Calculated properties

the tetragonal polymorph of Hf0.5Zr0.5O2 (P42/nmc) with 3.12% of its cation sites taken by Ge and 3.12% by Ce (cell and ions relaxed to zero stress, single Hf15Zr15GeCeO64 SQS cell) was studied in r²SCAN+rVV10, where its Bader charge of Ge (average) equals 2.49 e, its Bader charge of Hf (average) equals 2.74 e, its Bader charge of Zr (average) equals 2.70 e, its Bader charge of Ce (average) equals 2.42 e and its Bader charge of O (average) equals -1.35 e. A Zn atom (bonded to 5 O; to 6 O without the defect; 3.86 Å from the defect) at an O vacancy (charge +2; the missing O was bonded to 2 Ga and 2 Zn; nearest metals Ga at 2.1 Å, Ga at 2.3 Å, Zn at 2.4 Å, Zn at 2.7 Å and Ga at 3.6 Å) in amorphous oxide of Ga and Zn in the atomic ratio 2:1 was studied in r2SCAN (remark: such values missed their lab check; a learned potential made the glass), where its ⁶⁷Zn quadrupole coupling constant (C_Q) equals 20.6 MHz and its quadrupolar asymmetry parameter ηQ equals 0.45. Within r2SCAN, Pca2₁ HfO2 with Ca on 3.12% and W on 3.12% of the cation sites (stress-free, one Hf30CaWO64 SQS, most favourable unconstrained ferroelectric reversal path identified in a cell of 32 f.u.) (remark: not checked against measurements; its saddle is one of uniform reversal) is found to have an energy barrier to polarisation reversal, ΔEb of 55.4 meV per formula unit. Within r²SCAN+rVV10 + harmonic transition-state theory on rescaled r²SCAN geometries and vibrations, F interstitial migration in cubic tungsten mononitride (WN) (space group #221) (lowest-energy state has F occupying a N site with that N displaced, F2 partial pressure 1 bar, assuming dilute solution and no compound) (remark: not checked against measurements; the lowest interstitial has a host atom off its site, which may take a high barrier to reach; in the undisturbed crystal it would dissolve less, bind to vacancies much more strongly and perhaps move faster; a lower path may have been missed; reaching this path from the most stable site may cost more; beyond the dilute limit, so only a formal value) is found to have a base-10 logarithm of the permeability in atoms per meter per second at 400 °C of -7.9 and a base-10 logarithm of the permeability in atoms per meter per second at 800 °C of 1.9.